DFT results

DFT (r2SCAN) predicts that the (10-10) surface of Cr2GeC MAX phase has a surface energy γ of 1.60 J/m^2.
r2SCAN+rVV10 predicts that the (0001) surface of SnV2I6 (space group P-3m1) has a surface energy γ of 0.11 J/m^2.
DFT (r2SCAN) predicts that the (02-1) surface of triclinic Ge6 La5 Th3 (space group P1, no. 1) has a surface energy γ of 1.07 J/m^2.
DFT (r2SCAN) gives the (100) surface of tetragonal Ca1 Na8 (space group I4/mmm, no. 139) a surface energy γ of 0.24 J/m^2.
DFT (r2SCAN) predicts that the (001) surface of tetragonal Al2 Li2 Ni3 (space group I4/mmm, no. 139) (spin-unpolarized) has a surface energy γ of 0.34 J/m^2.
DFT (r2SCAN) predicts that the (001) surface of orthorhombic La1 Sn1 (space group Cmcm, no. 63) has a surface energy γ of 0.80 J/m^2.
DFT-PBEsol predicts that the (111) surface of orthorhombic Ni2 Y1 Zr1 (space group Amm2, no. 38) (spin-unpolarized) has a surface energy γ of 1.45 J/m^2.
DFT (r2SCAN) gives the (001) surface of monoclinic Al1 In1 Se3 (space group Cc, no. 9) (remark: perhaps lowered by a distortion) a surface energy γ of 0.39 J/m^2.
r2SCAN+rVV10 gives the (110) surface of tetragonal Al2 Cu1 N4 P1 (space group I-4, no. 82) a surface energy γ of 3.00 J/m^2.
DFT (r2SCAN) predicts that the (203) surface of HfTi2N3 (space group Pnma) has a surface energy γ of 1.53 J/m^2.
DFT (r2SCAN) gives the (11-1) surface of monoclinic Ba4 F23 Nb3 (space group Cc, no. 9) a surface energy γ of 0.44 J/m^2.
DFT (r2SCAN) gives the (210) surface of orthorhombic Ga1 Ni1 Y1 (space group Pnma, no. 62) (spin-unpolarized) a surface energy γ of 1.39 J/m^2.
DFT (r2SCAN) gives the (40-41) surface of rhombohedral Al1 Nb6 Tc7 (space group R-3, no. 148) a surface energy γ of 3.15 J/m^2.
DFT (r2SCAN) gives the (201) surface of triclinic Be8 Ge8 N1 P15 (space group P1, no. 1) (remark: may be polar) a surface energy γ of 1.20 J/m^2.
r2SCAN+rVV10 predicts that the (101) surface of monoclinic Cu1 Ta1 Te4 Tl2 (space group C2/c, no. 15) has a surface energy γ of 0.24 J/m^2.
DFT (r2SCAN) gives the (100) surface of monoclinic Ga2 O7 Ti2 (space group P21/c, no. 14) a surface energy γ of 0.81 J/m^2.